DFT results

According to LDA, the neutral zinc vacancy (next to 3 S and 1 Se) in rhombohedral ordered ZnS₀.₅Se₀.₅ [R3m] (28-atom cell) has a net spin magnetisation per cell of 0.000 μ_B and a maximum atom-resolved spin moment of 0.000 μ_B.
According to PBEsol, the (001) orthorhombic Mo₂TiSi₆ surface [C222] (19.4 Å film) has a mean nearest-neighbor separation of 2.507 Å, a slab thickness between the outermost nuclei of 17.38 Å and a shortest interatomic distance of 2.434 Å.